Calculated properties

[rVV10] CdAt2 [R-3m]: formation energy per atom = -0.60 eV per atom
[PET-OMat-S (machine-learned potential)] CrCo2Zn [Fm-3m]: formation energy per atom = 0.08 eV per atom
[TPSS] Pb2GeSi2 [R-3m] (remark: doubtful: it includes the strain energy of another functional's geometry): formation energy per atom = 0.29 eV per atom
[r2SCAN+D3(BJ)-ATM+SOC] AuIrTi4 [P4/mmm]: formation energy per atom = -0.59 eV per atom
[PET-OMAD-S (machine-learned potential)] PbHgS2 [P-3m1]: formation energy per atom = -0.25 eV per atom
[AM05] ordered Sn0.25Ge0.375Si0.375 [Pm]: formation energy per atom = 0.09 eV per atom
[PET-OMat-S (machine-learned potential)] Ti2P [P-62m]: formation energy per atom = -1.09 eV per atom
[hybrid DFT (HSE06)] Pb7S2Se2Te3 [C2/m]: formation energy per atom = -0.52 eV per atom
[DFT (LDA)] ordered BaSe0.5Te0.5 [P4/mmm]: formation energy per atom = -2.03 eV per atom
[optB86b-vdW] Au4In2Sn3BiSb2 [I-42m] (remark: doubtful: it includes the strain energy of another functional's geometry): formation energy per atom = -0.08 eV per atom
[hybrid DFT (HSE06)] AlTiY [P4/nmm]: formation energy per atom = -0.27 eV per atom
[PBEsol+D3(BJ)] Zn3BeSe4 [R3m] (remark: doubtful: it includes the strain energy of another functional's geometry): formation energy per atom = -0.60 eV per atom
[DFT-PBEsol] Al2In2La [I4/mmm]: formation energy per atom = -0.26 eV per atom
[PET-OMat-S (machine-learned potential)] Sn3Ag [P4/mmm]: formation energy per atom = 0.03 eV per atom
[rVV10] PbSbTe3 [P21/m]: formation energy per atom = -0.15 eV per atom
[DFT (r2SCAN)] BeHg2STe2 [P63mc]: formation energy per atom = -0.29 eV per atom
[PET-OMAD-S (machine-learned potential)] MoV [P4/nmm], superlattice with 4/4 periodicity: formation energy per atom = -0.04 eV per atom
[WC] TiHf2Hg [P4/mmm]: formation energy per atom = -0.24 eV per atom
[DFT (r2SCAN)] ordered CsSbS0.5Te1.5 [P1]: formation energy per atom = -0.69 eV per atom
[vdW-DF-C09] ordered ScIn0.75Ga0.25O3 [P-1] (remark: doubtful: it includes the strain energy of another functional's geometry): formation energy per atom = -2.75 eV per atom
[vdW-DF3-opt2] AlLa2Si [Pmc21]: formation energy per atom = -0.60 eV per atom
[RPA@r2SCAN] CaMgSF2 [P4mm]: formation energy per atom = -3.21 eV per atom
[DFT-PBEsol] InAl2Y6Cd3 [Immm]: formation energy per atom = -0.44 eV per atom
[hybrid DFT (HSE06)] ordered Ge0.75Si0.25 [R3m] (remark: doubtful: it includes the strain energy of another functional's geometry): formation energy per atom = 0.01 eV per atom